Computed values

| formula | system | method | remark | thermodynamic transition level ε(-1/-3) relative to the 4H-SiC valence band maximum [eV] | thermodynamic transition level ε(-2/-3) relative to the 4H-SiC valence band maximum [eV] |
|---|---|---|---|---|---|
| near-interface C interstitial in nitrided SiO2/4H-SiC on the polar faces | 0.6 Å into the amorphous SiO2 from interface 2, the C face, (000-1), of 4H-SiC against nitrided SiO2, bonded to 1 C + 3 Si at charge +2, bonded to 1 C + 2 Si at charge -4 | r2SCAN | one site in one model; one charge is only metastable; includes a wider rearrangement of the stack; its rebonding leaves an atom further out short of a bond; the defect moves or rebonds away from this site; not converged with the cell's size; the same calculation in HSE06 missed its lab check | 2.95 | 2.90 |